First-principles data

When O-site vacancy in 5:1 In:Ge amorphous oxide (cation atomic ratio) (mean over sites) is calculated with r2SCAN meta-GGA (remark: a learned potential made the glass; probably too shallow; leaves out levels buried in the valence band, so may be too shallow; some of its traps are shallow in r2SCAN, and may ionise in a larger cell), the filled Kohn-Sham defect level relative to the conduction band minimum (charge 0) is -0.56 eV.